Computed values

We ran r2SCAN+rVV10 on an orthorhombic (Pca2_1) Hf₀.₅Zr₀.₅O₂(001) ferroelectric capacitor with Ag(111) electrodes at zero bias (8 cation planes thick, ordered alloy, fcc Ag strained to fit the film, abrupt single-domain model, polarization counted from cubic fluorite, polarized from bottom to top, with one O moved from the film's outermost layer into the electrode at the bottom interface, one per 79 Å², neutral cell) (remark: not checked against measurements) and found that its number of electrons that the defect gives the bottom electrode's own atoms (Bader) is 0.03, its number of electrons that the defect gives the top electrode's own atoms (Bader) is 0.01, its Bader charge of the moved O is -1.03 e and its depth of the moved O past the electrode's first metal plane is 0.97 Å. When a shorted capacitor of polar (Pca21) HfO2 (001) between IrAl(110) electrodes (8 cation planes thick, CsCl-type IrAl strained to fit the film, abrupt single-domain model, polarization counted from cubic fluorite, polarized from bottom to top, with one O moved from the film's outermost layer into the electrode at the bottom interface, one per 79 Å², neutral cell) is calculated with r2SCAN+rVV10 (remark: not checked against measurements), the number of electrons that the defect gives the bottom electrode's own atoms (Bader) is -0.57, the number of electrons that the defect gives the top electrode's own atoms (Bader) is 0.10, the Bader charge of the moved O is -1.52 e and the depth of the moved O past the electrode's first metal plane is 2.48 Å.